crystal  symmetry  case  theory  result
K2PbHfTe4  P2/m  -  HSE06  lattice constant a 7.918 Å; lattice constant b 4.394 Å; cell length c 8.480 Å; density ρ 5.718 g cm⁻³; ⟨dNN⟩ 3.109 Å; conventional unit-cell parameter β 106.5 deg
Nb2Ta  C2/m  under uniaxial strain of +0.5% in the [100] direction  r2SCAN  lattice constant a 4.688 Å; lattice constant b 4.654 Å; cell length c 5.481 Å; density ρ 11.26 g cm⁻³; ⟨dNN⟩ 2.846 Å; d_min(Ta–first shell) 2.863 Å
Pb3ZrTi2O9  P4mm  -  HSE06  lattice constant a 3.900 Å; cell length c 13.60 Å; density ρ 7.648 g cm⁻³; ⟨dNN⟩ 2.015 Å
Cu2CdGeSSe3  Cm  P = 4 GPa  r2SCAN  lattice constant a 7.928 Å; lattice constant b 7.953 Å; cell length c 6.630 Å; density ρ 5.725 g cm⁻³; ⟨dNN⟩ 2.317 Å; d_min(S–first shell) 2.226 Å